Computed values

r2SCAN+rVV10 gives Ti3TaIn2 (P4/mmm, no. 123) a calculated band gap Eg of 0.00 eV. r2SCAN meta-GGA predicts that the (102) surface of Co2ZnSi (P4/mmm) (remark: on (102), next to Co) has a r2SCAN activation energy for dissociation of adsorbed H2O of 0.91 eV, an activation barrier Ea for dissociative adsorption of H2O(g) calculated with the r2SCAN functional of 0.55 eV and an ETS for H2O dissociation in r2SCAN of 0.552 eV. r2SCAN meta-GGA predicts that YHf3N4 (Pm-3m, no. 221) has an average volume per atom of 12.2 Å³/atom. PET-MAD, on structures that it relaxed and DFT didn't predicts that the (100) facet of ScZr6N8 (Fm-3m, no. 225) (remark: on the ScZr2N4 side of (100), O next to Zr, H to N and Zr) has an energy barrier for H2O(ads) dissociation from a machine learning force field (MLFF), with structures optimised by the same model of 0.01 eV and an ETS for H2O dissociation (relaxed and evaluated with an ML potential) of -1.09 eV. r2SCAN+U ΔSCF, scaled to measurement predicts that Sr3Ge2B6O16 (P-1, no. 2) has an estimated E_abs (Eu²⁺, lowest 4f→5d) of 2.90 eV. r2SCAN meta-GGA gives the (111) facet of Zr2NbSi2 (P4/mbm, no. 127) a work function of 4.11 eV. r2SCAN+rVV10 predicts that the (001) facet of LiBiO2 (P4/nmm, no. 129) (remark: the crystal distorts in a learned potential) has a semi-local DFT electron affinity (EA) of 3.34 eV and an ionization energy (IE) calculated with a semilocal XC functional of 4.39 eV. r2SCAN+rVV10 gives Zn2BeO3 (Cmc21, no. 36) a modulus of rigidity of 68 GPa and a Young's modulus E of 181 GPa. r2SCAN+rVV10 gives the (111) facet of Zr3Zn3O (Fd-3m, no. 227) a surface energy of 1.87 J/m². r2SCAN meta-GGA gives Mg7Al22O40 (Cm, no. 8) a modulus of rigidity of 107 GPa and a Young's modulus E of 274 GPa. the study of a defect (r2SCAN, against HSE06's band edges) predicts that a lithium interstitial (Li_i) in AgCuHgSnTe4 (I-4, no. 82) has an E_f(defect) at EF = (EV + EC)/2 for the most favorable chemical potentials of 0.25 eV and an interstitial E_f at EF = Eg/2 (elemental chemical potential) of -1.43 eV. HSE06+D3 gives CdTeI (C2/m, no. 12) a calculated band gap Eg of 1.78 eV. r2SCAN meta-GGA predicts that the (113) facet of Ag8In3 (C2/m, no. 12) has a work function of 4.42 eV. r2SCAN meta-GGA gives the (001) facet of Sr5Al10Si14O48 (P1, no. 1) a surface energy of 1.26 J/m². r2SCAN meta-GGA gives the (101) facet of CuAl2-type AgIn2 a work function of 4.15 eV. r2SCAN meta-GGA gives Pd7Au4Cd (P-1, no. 2) a net spin moment of 0.00 Bohr magnetons per atom. HSE06 hybrid DFT gives rosiaite-type lead metaantimonate a net spin moment of 0.00 Bohr magnetons per atom. HSE06 hybrid DFT predicts that Ti3GeO8 (C222) has an electron complexity factor (HSE06) of 2.1, a me* (HSE06, lightest direction) of 0.67 m₀, a maximum eigenvalue of the electron effective mass tensor at the HSE06 level of 13.89 m₀, a HSE06 minimum direct CB1–CB2 splitting near the CBM of 0.45 eV, an assured electron Fermi-surface complexity factor Nv*K* at the HSE06 level of 1.8 and an assured conduction-band density of states effective mass at the HSE06 level of 1.39 m₀. r2SCAN+rVV10 predicts that Pr4BBr5 (C2/m, no. 12) has a ρ of 5.31 g cm⁻³, an energy above the convex hull of competing phases of -6 meV per atom and a DOS at EF of 0.40 per eV per atom. G0W0@r2SCAN (with r2SCAN's spin-orbit coupling added) predicts that Na2ZnSe2 (Ibam, no. 72) has a calculated min. direct gap (G0W0, incl. SOC) of 3.57 eV and a calculated offset of the smallest direct gap above the band gap in G0W0 with SOC of 0.00 eV. r2SCAN meta-GGA gives kesterite Ag2ZnGeSe4 a net spin moment of 0.00 Bohr magnetons per atom. r2SCAN meta-GGA gives the (110) facet of Fe4Co5 (I4/mmm, no. 139) a work function of 4.92 eV. r2SCAN meta-GGA gives the (101) surface of La3SiO2N3 (Fmm2) (remark: may be polar) a surface energy of 1.46 J/m². r2SCAN+rVV10 gives Sc5SeS4 (R-3m) a modulus of rigidity of 56 GPa and a Young's modulus E of 143 GPa.